DFT results

hybrid DFT (HSE06) run on AlN, Cr_{Al} center, charge -2, spin 5/2, about C3v symmetry, nucleus: Al with 4 N at 1.82 to 1.92 Å, 3.0 Å from the atom with the most spin, mean of 3 alike (remark: the isotropic part lacks core polarization) finished: principal ²⁷Al hyperfine value (smallest in size) = 0.89 MHz, principal ²⁷Al hyperfine value (middle in size) = 1.46 MHz, principal ²⁷Al hyperfine value (largest in size) = 2.80 MHz